DFT results

Calculations on Ge adsorbed on free-standing single-layer 2H-MoS2 with HSE06 (remark: not checked against measurements) yield a binding energy of the free neutral atom to the sheet (positive if bound) of 0.93 eV.
With r2SCAN+rVV10, we obtain for an adatom of Ti on the S face on free-standing monolayer WSSe (Janus 2H) (remark: not checked against measurements) a binding energy of the free neutral atom to the sheet (positive if bound) of 2.73 eV.
Calculations on Sb adatom on free-standing monolayer GaS with rev-vdW-DF2 (remark: not checked against measurements) yield a binding energy of the free neutral atom to the sheet (positive if bound) of 0.22 eV.
Calculations on an adatom of Hf on free-standing monolayer InSe with rev-vdW-DF2 (remark: the same atoms are lower as another defect; not checked against measurements) yield a binding energy of the free neutral atom to the sheet (positive if bound) of 4.72 eV.
With rev-vdW-DF2, we obtain for In adsorbed on free-standing single-layer 2H-MoTe2 (remark: not checked against measurements) a binding energy of the free neutral atom to the sheet (positive if bound) of 1.23 eV.
Calculations on single Ti adatom on a freestanding 1T-SnSe2 monolayer with HSE06 (remark: depends on the cell's size; the same atoms are lower as another defect; not checked against measurements) yield a binding energy of the free neutral atom to the sheet (positive if bound) of 4.80 eV.
With r2SCAN+rVV10, we obtain for the O adatom on freestanding monolayer buckled arsenene (remark: depends on the cell's size; not checked against measurements) a binding energy of the free neutral atom to the sheet (positive if bound) of 4.02 eV.
With rev-vdW-DF2, we obtain for free-standing 2H-WSe2 monolayer with an Li interstitial inside the layer (remark: the same atoms are lower as another defect; not checked against measurements) a binding energy of the free neutral atom to the sheet (positive if bound) of -1.96 eV.
Calculations on an adatom of Au on free-standing monolayer h-BN with rev-vdW-DF2 (remark: not checked against measurements) yield a binding energy of the free neutral atom to the sheet (positive if bound) of 0.38 eV.
Calculations on an adsorbed titanium atom on a freestanding β-Sb monolayer with rev-vdW-DF2 (remark: not checked against measurements) yield a binding energy of the free neutral atom to the sheet (positive if bound) of 3.84 eV.
Calculations on an adatom of Ti on free-standing monolayer phosphorene with r2SCAN+rVV10 (remark: the same atoms are lower as another defect; not checked against measurements) yield a binding energy of the free neutral atom to the sheet (positive if bound) of 3.32 eV.
With rev-vdW-DF2, we obtain for an adatom of F on free-standing monolayer 2H-MoSe2 (remark: not checked against measurements) a binding energy of the free neutral atom to the sheet (positive if bound) of 1.95 eV.